First-principles data

Compound	System	Theory	Remark	Result
reaction of H2O with Ge(SiH3)2(OSiH3)2 in water to give Ge(OH)(SiH3)(OSiH3)2 and SiH4	undissociated molecules at 1 mol/L in pure water, no explicit solvent	LC-ωPBE-D3(BJ)/SMD//B3LYP-D4	checked against only a few measurements	Gibbs free energy of reaction at 25 °C -32.3 kJ mol⁻¹
amorphous Ga2O3	O atom (bonded to 3 Ga; 2.72 Å from the defect) at interstitial H (charge -1; as H on metal; nearest metals Ga at 1.5 Å, Ga at 3.0 Å, Ga at 3.1 Å, Ga at 3.1 Å and Ga at 3.2 Å)	HSE06 on r2SCAN geometries	such values missed their lab check; a learned potential made the glass; usually not the lowest form at this charge	C_Q(¹⁷O) 4.74 MHz